DFT results

| compound | functional | nearest-neighbour distance to Co at the preferred adsorption site [Å] | vertical distance above the outermost atom of the clean surface, at the minimum-energy site [Å] | net atomic charge from Bader analysis at the most stable site [e] | absolute value of the Hirshfeld-projected spin moment on the adatom, most stable site [Bohr magnetons] | relative energy of the hcp site with respect to the fcc site [eV] |
|---|---|---|---|---|---|---|
| single B atom adsorbed on Co(0001) | RPBE | 1.89 | 1.16 | -0.14 | 0.17 | -0.113 |